Compound  System  Theory  Remark  Result
α-N₄Si₃  B_N, on the 2a site with 3 Si neighbours at a mean 1.73 Å  G0W0 from r2SCAN + r2SCAN relaxation energies  the host's gap may be too narrow; not converged with the cell's size; not checked against measurements  transition level above valence band (+1/0) 0.70 eV; transition level above valence band (0/-1) 4.38 eV; transition level above valence band (-1/-2) 5.29 eV
N occupying the oxygen site in a-InGaZnO₄  at an O site originally bonded to Ga at 1.82 Å, In at 2.10 Å, In at 2.11 Å  DFT-HSE06  a learned potential made the glass; not checked against measurements, and a related check on crystals missed; one site in one model  transition level above valence band (+1/-1) 1.60 eV